First-principles data

## AuScBa (P4/nmm), hafnium incorporated on the scandium sublattice (Hf_Sc), 1 in 8
HSE12s results
density of states within about 0.4 eV of the Fermi energy: 1.115 states/eV per atom

## GaIr2Sr2Si (P4mm)
DFT-PBEsol results
density of states within about 0.4 eV of the Fermi energy: 0.471 states/eV per atom

## Zn2BaAsSb (P4/nmm)
DFT-HSE06 results
calculated band gap: 0.00 eV

## Tl4C2Se5S (P1)
revPBE0 results
remark: doubtful: it includes the strain energy of another functional's geometry
formation energy referenced to the C2/c phases of Tl2CS3 and Tl2CSe3: -2.235 meV/atom

## Pd3Mn (P63/mmc), neutral vacancy on the manganese sublattice (V_Mn), 24-atom cell
PBEsol+DMFT results
maximum dynamically screened moment of a d shell in the paramagnetic state: 4.149 μB
largest instantaneous d-electron local moment: 4.223 μB

## Zr3Hf4C2N5 (I4mm), oxygen incorporated on the carbon sublattice (O_C) (next to 6 Hf), 25% O
SCAN+rVV10 results
density of states within about 0.4 eV of the Fermi energy: 0.287 states/eV per atom

## Al2PdTi3 (Cmmm)
EAM (force field) results
remark: doubtful: it relaxed to a cell whose proportions differ from the given one's by over 8%
Voigt–Reuss–Hill shear modulus: 27.78 GPa
polycrystalline Young's modulus (Hill): 75.94 GPa
Poisson's ratio (Hill): 0.367
polycrystalline longitudinal sound velocity: 5.183 km s⁻¹
vt (polycrystal): 2.375 km s⁻¹
Debye temperature ΘD from the average sound velocity: 309.4 K

## CrCl3, 2D slab
DFT-r2SCAN results
electron affinity χ: 4.92 eV

## Cs2In2As2O (C2/m)
HSEsol results
calculated band gap: 1.56 eV

## PtCaP (P213), neutral interstitial nitrogen atom (N_i), 24-atom cell
mBEEF results
density of states within about 0.4 eV of the Fermi energy: 0.346 states/eV per atom

## SrYCuSe3 (Cmcm)
DFT-HSE06 results
calculated largest gap near EF: 1.912 eV
calculated energy of the lowest unoccupied state relative to the highest occupied state: 1.912 eV

## SnPd2Y(10-10) (P63/mmc), 11.8 Å film
HISS results
electron work function: 3.53 eV

## Ba3SiI2 (Fddd), Sn substituting for Si, 1 in 4
DFT-HSE06 results
calculated largest gap near EF: 0.662 eV
calculated energy of the lowest unoccupied state relative to the highest occupied state: 0.662 eV

## ZnCd2SeTe2(100) (Cmc21), 13.2 Å film
r2SCAN+D3(BJ)-ATM results
ionisation energy: 5.66 eV

## ordered NbMo0.5W0.5Se4 (Pmm2)
BEEF-vdW results
mean atomic volume: 22.7 A^3/atom

## 1T-HfS2 (P-3m1), sheet, 3 layers
PBE0@PBE results
electron affinity χ: 4.47 eV

## Ni2Fe3Mn (P4mm), platinum incorporated on the nickel sublattice (Pt_Ni) (next to 6 Fe, 4 Mn and 4 Ni), 25% Pt
DFT-PBEsol results
density of states within about 0.4 eV of the Fermi energy: 1.157 states/eV per atom
DOS spin polarization near EF: -33.85 %
net spin magnetisation per cell: 24.98 μB
maximum site-projected spin moment: 3.147 μB

## RhIrCo2Y2 (C2/m)
DFT-PBEsol results
remark: not the ground state
formation energy referenced to the R-3m phases of Y2Ir3Rh and Y2Co3Rh: -30.96 meV/atom
Poisson's ratio (Hill): 0.334
polycrystalline longitudinal sound velocity: 4.740 km s⁻¹
vt (polycrystal): 2.368 km s⁻¹
Debye temperature ΘD from the average sound velocity: 314.3 K

## In2RuMg(110) (Cmcm), 9.7 Å film
SG4 results
electron work function: 3.59 eV

## Ni3Pd(10-10) (R-3m), 5.9 Å film
DFT-r2SCAN results
E_surf: 1.95 J/m²

## ScZnMg11 (C2/m)
DFT-PBEsol results
density of states within about 0.4 eV of the Fermi energy: 0.446 states/eV per atom

## Sc8As3PSe4 (R-3m)
DFT-PBEsol results
density of states within about 0.4 eV of the Fermi energy: 0.399 states/eV per atom

## AlWTi2(110) (P4/mmm), 4.6 Å film
optB88-vdW results
electron work function: 4.62 eV

## AlCu2Ag (Pm), gold incorporated on the silver sublattice (Au_Ag) (next to 2 Ag, 5 Al and 5 Cu), 12.5% Au
DFT-r2SCAN results
density of states within about 0.4 eV of the Fermi energy: 0.265 states/eV per atom